compound & symmetry & theory & remark & m_e* [m_0] \\
\hline
Ag₂HgSiOTe₂Se & Cm & PBEsol & doubtful: the gap is so narrow that the bands may be inverted & 0.11 \\
In₄TeSe₂S & Pm & rev-vdW-DF2 & doubtful: the gap is so narrow that the bands may be inverted & 0.07 \\
ScAl₂In₃N₆ & P31m & MS2 & - & 0.18 \\
CaMgW₂O₈ & I4̄ & PBEsol & doubtful & 2.45 \\
ScInS₂ & P6₃/mmc & rMS-RPBEl & - & 0.42 \\
MgZnCdSe₂Te & Cmc2₁ & LDA & - & 0.12 \\
Sn₂PtS₆ & C2/m & r²SCAN+D3(BJ) & - & 0.47 \\
orthorhombic silicon diphosphide & Pnma & EV93 & doubtful & 0.37 \\
Ca4MgTe5 & R-3m & r2SCAN & - & 0.40 \\
LiAl₂In₃S₄Se₄ & P4̄ & SCAN+rVV10 & - & 0.24 \\
Ba₂PdPtS₁₂ & P1̄ & r2SCAN & - & 1.16 \\
Li4Si2Se3S3 & P1 & PBEsol & doubtful & 0.52 \\